First-principles data

## K₄Te₃Se (Pm, no. 6)
GGA-PBEsol results
mean atomic volume: 32 Å3/atom

## YCuCoP₂ (I4̄m2, no. 119)
GGA-PBEsol results
mean atomic volume: 14 Å3/atom